crystal & symmetry & functional & atomic volume [Å³ per atom] \\
\hline
Pb2HfTiO6 & Pmm2 & PW91 & 13.9 \\